At the LAK ΔSCF on r²SCAN geometries level, an O atom (neighbours Zn at 1.87 Å (which has 3 O), Zn at 1.98 Å (4 O), Zn at 2.08 Å (4 O), In at 2.20 Å (3 O); 2.55 Å from the defect) at an O vacancy (charge 0; the missing O was bonded to 3 In and 1 Zn; nearest metals In at 1.5 Å, In at 2.0 Å, Zn at 2.8 Å, In at 2.8 Å and In at 3.3 Å) in a-InGaZnO4 (low density, 5.24 g/cc) (remark: not checked against measurements; a learned potential made the glass) shows an EB(O 1s) − ⟨EB(O 1s, defect-free film)⟩ of 0.00 eV.
At the PBEsol ΔSCF on r²SCAN+rVV10 geometries level, an O atom (in CH4AlO; bonded to H and Al; accepting an H bond from O) of the adsorbed product of the step O-AlMe2* + H2O → O-AlMe(OH)* + CH4 (earlier: AlMe3 monomer binds at O-H and loses Me as CH4) on α-cristobalite SiO2(101) with 4.9 single silanols per nm² (coverage 0.61 per nm²) (remark: not checked against measurements; the product may have lower forms) shows an oxygen 1s core-electron binding energy shift (ΔCEBE) from O bonded to 2 H in gaseous H2O of -2.16 eV.